Simulation summary

Within DFT-HSE06, P42/nmc tetragonal ZrO$_2$ containing 6.25% silicon and 6.25% cerium on the metal sites (zero stress, one Zr$_{28}$Si$_2$Ce$_2$O$_{64}$ special quasirandom structure (SQS)) (remark: not checked against measurements; the tetragonal cell is distorted, and is tetragonal only on average) is found to have a shortest edge length of the pseudo-cubic unit cell of 5.081 Å, a b$_{pc}$ (a$_{pc}$ ≤ b$_{pc}$ ≤ c$_{pc}$) of 5.083 Å and a long-axis lattice parameter of the pseudocubic cell of 5.262 Å.
Within rev-vdW-DF2 with HSE06 band edges, the $\mathrm{F_{O}}$ defect in cubic scandium oxide [Ia$\bar{3}$] (using elemental reference phases for the atomic chemical potentials) (remark: not checked against measurements) is found to have a midgap formation energy of -0.69 eV and a stable charge state q at midgap E$_F$ of 1 e.